Simulation summary

Crystal & Symmetry & System & Method & net moment change per monovacancy (ΔM$_{vac}$) [μ_B] \\
\hline
ScNbN$_{2}$ & P6$_{3}$/mmc, No. 194 & neutral N-site vacancy & DFT-r2SCAN & 0.85 \\